First-principles data

G₀W₀@r2SCAN run on Hf2Se3 [Cc] finished: G0W0 band narrowing at the Fermi level (r2SCAN starting point) = -1 %, r2SCAN+G0W0 occupied QP bandwidth = 1.34 eV, G0W0 quasiparticle weight at the Fermi level (r2SCAN starting point) = 0.689
G₀W₀@r2SCAN run on SrCaTiNbO6 [F-43m] finished: G0W0 band narrowing at the Fermi level (r2SCAN starting point) = 7 %, r2SCAN+G0W0 occupied QP bandwidth = 0.57 eV, G0W0 quasiparticle weight at the Fermi level (r2SCAN starting point) = 0.602
G₀W₀@r2SCAN run on TiS [P-6m2] finished: G0W0 band narrowing at the Fermi level (r2SCAN starting point) = -4 %, r2SCAN+G0W0 occupied QP bandwidth = 2.28 eV, G0W0 quasiparticle weight at the Fermi level (r2SCAN starting point) = 0.656
G₀W₀@r2SCAN run on alpha-BaAl2Ge2 finished: G0W0 band narrowing at the Fermi level (r2SCAN starting point) = -8 %, r2SCAN+G0W0 occupied QP bandwidth = 6.40 eV, G0W0 quasiparticle weight at the Fermi level (r2SCAN starting point) = 0.726
G₀W₀@r2SCAN run on Cs2Hf3Se6 [C2/m] finished: G0W0 band narrowing at the Fermi level (r2SCAN starting point) = 0.00 %, r2SCAN+G0W0 occupied QP bandwidth = 0.64 eV, G0W0 quasiparticle weight at the Fermi level (r2SCAN starting point) = 0.646
G₀W₀@r2SCAN run on Ba2Cd3Bi4 [Cmce] finished: G0W0 band narrowing at the Fermi level (r2SCAN starting point) = -2 %, r2SCAN+G0W0 occupied QP bandwidth = 5.44 eV, G0W0 quasiparticle weight at the Fermi level (r2SCAN starting point) = 0.711
G₀W₀@r2SCAN run on Ba5GeBr4 [I4/m] finished: G0W0 band narrowing at the Fermi level (r2SCAN starting point) = 2 %, r2SCAN+G0W0 occupied QP bandwidth = 1.84 eV, G0W0 quasiparticle weight at the Fermi level (r2SCAN starting point) = 0.65
G₀W₀@r2SCAN run on LiHfS2 [R3m] finished: G0W0 band narrowing at the Fermi level (r2SCAN starting point) = 1 %, r2SCAN+G0W0 occupied QP bandwidth = 1.11 eV, G0W0 quasiparticle weight at the Fermi level (r2SCAN starting point) = 0.67
G₀W₀@r2SCAN run on zirconium silicon selenide [P4/nmm] finished: G0W0 band narrowing at the Fermi level (r2SCAN starting point) = -3 %, r2SCAN+G0W0 occupied QP bandwidth = 11.71 eV, G0W0 quasiparticle weight at the Fermi level (r2SCAN starting point) = 0.725